According to r²SCAN, Zr2SnO5 [P21/c] has a density of 5.93 g/cm³, an energy above competing phases of 19 meV/atom and a cohesive energy of 6.74 eV/atom.
At the r²SCAN level, ScVB4 [Immm] shows a density of 4.39 g/cm³, an energy above competing phases of 36 meV/atom, a cohesive energy of 6.42 eV/atom and a states at Fermi level of 0.16 per eV per atom.
At the r²SCAN level, VP3 [Pnma] shows a density of 4.09 g/cm³, an energy above competing phases of 103 meV/atom, a cohesive energy of 4.13 eV/atom and a states at Fermi level of 0.21 per eV per atom.
According to r²SCAN+rVV10, KHS [R3m] has a density of 1.78 g/cm³, an energy above competing phases of -170 meV/atom and a cohesive energy of 3.03 eV/atom. When KHS (B22, R-3m) is measured, the density is 1.71 g/cm³.
At the GGA-PBEsol level, GeSb2O5 [C2/c] shows a density of 4.62 g/cm³.
At the r²SCAN+rVV10 level, KAu [Cmcm] shows a density of 6.30 g/cm³ and a cohesive energy of 2.63 eV/atom.
At the r²SCAN level, Ca3AlN3 [P21/c] shows a density of 3.09 g/cm³, an energy above competing phases of -8 meV/atom and a cohesive energy of 4.67 eV/atom. When it is measured, the density is 2.993 g/cm³ (monoclinic, single crystal, calculated from X-ray cell).
According to r²SCAN, Mg6Ti2SiC [P3m1] has a density of 2.53 g/cm³, an energy above competing phases of 122 meV/atom, a cohesive energy of 3.43 eV/atom and a states at Fermi level of 0.36 per eV per atom.
According to r²SCAN+rVV10, LiAu3S2 [Cccm] has a density of 8.45 g/cm³, an energy above competing phases of 57 meV/atom and a cohesive energy of 3.57 eV/atom.
According to r²SCAN, monoclinic Rb2KLuF6 has a density of 4.28 g/cm³, an energy above competing phases of -5 meV/atom and a cohesive energy of 4.76 eV/atom.
According to r²SCAN+rVV10, RbCuO2 [Cmcm] has a density of 3.98 g/cm³, an energy above competing phases of -61 meV/atom and a cohesive energy of 3.82 eV/atom.
According to r²SCAN, La4O4BrCl3 [P4mm] has a density of 5.52 g/cm³, an energy above competing phases of 3 meV/atom and a cohesive energy of 6.15 eV/atom.
According to r²SCAN+rVV10, K2SnH2S3 [P1] has a density of 2.61 g/cm³, an energy above competing phases of 52 meV/atom and a cohesive energy of 3.18 eV/atom.
According to r²SCAN, Rb2TlLu3O6 [C2/m] has a density of 8.49 g/cm³ and a cohesive energy of 5.61 eV/atom.
According to r²SCAN, Sc2TcBe [Fm-3m] has a density of 4.96 g/cm³, an energy above competing phases of 112 meV/atom, a cohesive energy of 4.66 eV/atom and a states at Fermi level of 0.79 per eV per atom.
At the r²SCAN level, InSbTe2 [I41/amd] shows a density of 6.50 g/cm³, an energy above competing phases of 118 meV/atom, a cohesive energy of 2.56 eV/atom and a states at Fermi level of 0.28 per eV per atom.
According to vdW-DF3-opt2, AgBr3 [R-3m] has a density of 4.76 g/cm³ and a states at Fermi level of 0.059 per eV per atom.
At the r²SCAN+rVV10 level, TlInS2-II [R-3m] shows a density of 6.69 g/cm³, an energy above competing phases of -41 meV/atom and a cohesive energy of 3.50 eV/atom.
According to r²SCAN, tetragonal perovskite BaTiO3 has a density of 5.97 g/cm³, an energy above competing phases of -39 meV/atom and a cohesive energy of 6.46 eV/atom. As measured, it has a density of 6.02 g/cm³ (tetragonal, calculated from crystal structure).
At the r²SCAN level, Na3PtH3Cl [Pmmm] shows a density of 4.15 g/cm³, an energy above competing phases of 36 meV/atom, a cohesive energy of 2.95 eV/atom and a states at Fermi level of 0.07 per eV per atom.
At the r²SCAN level, NbReO6 [R3] shows a density of 5.70 g/cm³, an energy above competing phases of 12 meV/atom and a cohesive energy of 6.05 eV/atom.
According to r²SCAN, HfSeS [P21/m] has a density of 6.33 g/cm³, an energy above competing phases of 0 meV/atom and a cohesive energy of 5.63 eV/atom.
At the r²SCAN+rVV10 level, InTeI [P21/c] shows a density of 5.24 g/cm³, an energy above competing phases of -27 meV/atom and a cohesive energy of 2.73 eV/atom. Experiment gives InTeI (P21/c) a density of 5.07 g/cm³ (monoclinic, experimental density, not X-ray).
At the r²SCAN+rVV10 level, Ra2AsBr [R-3m] shows a density of 6.05 g/cm³, an energy above competing phases of -37 meV/atom and a cohesive energy of 3.73 eV/atom.
At the r²SCAN+rVV10 level, double perovskite Cs2KBiCl6 shows a density of 3.43 g/cm³, an energy above competing phases of 24 meV/atom and a cohesive energy of 3.23 eV/atom.
At the r²SCAN level, RuRhSb2 [P21] shows a density of 10.31 g/cm³, an energy above competing phases of 294 meV/atom, a cohesive energy of 4.29 eV/atom and a states at Fermi level of 0.82 per eV per atom.
At the r²SCAN level, LiF [P42/mnm] shows a density of 2.10 g/cm³, an energy above competing phases of 44 meV/atom and a cohesive energy of 4.36 eV/atom. Measurements on LiF (Fm-3m) find a density of 2.6 g/cm³ (single crystal, 293 K). Measurements on LiF (NaCl type, Fm-3m) find a cohesive energy of 4.42 eV per atom.
According to r²SCAN+rVV10, BaGe2I4 [P-3m1] has a density of 4.59 g/cm³, an energy above competing phases of 174 meV/atom, a cohesive energy of 3.16 eV/atom and a states at Fermi level of 0.06 per eV per atom.
At the r²SCAN+rVV10 level, Zn2AlTeCl5 [P1] shows a density of 3.14 g/cm³ and a cohesive energy of 3.08 eV/atom.
According to r²SCAN, Sr2TiTaO6 [I4/m] has a density of 6.63 g/cm³, an energy above competing phases of -20 meV/atom, a cohesive energy of 6.67 eV/atom and a states at Fermi level of 0.23 per eV per atom.
At the r²SCAN level, Rb2Na2ZnP2 [R-3m] shows a density of 2.56 g/cm³, an energy above competing phases of 42 meV/atom and a cohesive energy of 2.16 eV/atom.
According to r²SCAN, Ba2Mn2SbAsF2 [Pmma] has a density of 5.50 g/cm³, an energy above competing phases of 9 meV/atom and a cohesive energy of 4.36 eV/atom.